{"compound": "amorphous InGaZnO4 of low density (4.75 g/cm³)", "system": "Ga atom (bonded to 4 O; 3.39 Å from the defect) at interstitial H (charge +1; as a hydroxyl; nearest metals Zn at 2.4 Å, Ga at 2.5 Å, Ga at 2.6 Å, In at 2.8 Å and In at 3.0 Å)", "method": "LAK on r2SCAN geometries", "remark": "such values missed their lab check; a learned potential made the glass; includes a lasting rearrangement of the glass", "quadrupole coupling C_Q of ⁷¹Ga [MHz]": 13.7}
{"compound": "F-covered α-cristobalite SiO2(101) (F coverage = 4.9 nm⁻²)", "system": "C atom (bonded to H, N and C; one of 2 alike) of intact adsorbed pyridine, surface coverage 0.61 nm⁻²", "method": "r2SCAN on r2SCAN+rVV10 geometries", "Bader charge of C (ground state) [e]": 0.43, "Bader charge of C (with the core hole, counting its charge) [e]": -0.70, "adsorbate's gain of Bader electrons with the core hole (which overstates the charge transfer)": 0.09}